Calculated properties

r²SCAN shifted to the HSE06 gap gives the strontium tin oxide SrSnO3 (C2/c, #15) a n∞ of 1.84, an electronic part of the relative permittivity (εel) of 3.38, a RI at 589 nm of 1.87, a double refraction at long wavelengths of 0.030, a birefringence at a wavelength of 589 nm of 0.032 and a V-number of 36.

r²SCAN+rVV10 predicts that C12HNF10 (C2, #5) has a bulk-to-shear modulus ratio of 2.65, a longitudinal wave velocity of 3.45 km/s, a S-wave velocity VS of 1.73 km/s, an average sound velocity of 1.94 km/s, a TD of 261 K and a minimal lattice thermal conductivity (k_min) of 0.79 W/(m K).